clean Si(001)-(2×1) surface, band of the Si-As stretch of AsH2 bonded to Si (mixed with the motion of the slab's own bonds; one mode per cell) at the reacting site after the step AsH3(g) → AsH2* + H* (at the two atoms of one dimer (bare Si and bare Ge)), 2.4 nm² cell; r2SCAN+rVV10 (remark: the product may have lower forms); mean length of the stretching bonds: 2.381 Å; Cartesian force constant between the bond's two atoms (along the bond): 8.2 eV/Å²
α-cristobalite SiO2(101) slab bearing 4.9 single silanols (≡Si-OH) per square nanometer of surface, band of the O-H stretch of OH bonded to Si (the higher in wavenumber of 2 such; one mode per cell) at the reacting site before the step O-SiH2I* + H2O → O-SiH2(OH)* + HI (earlier: SiH2I2 binds at O-H and loses I as HI), 1.6 nm² cell; PBEsol; mean length of the stretching bonds: 0.970 Å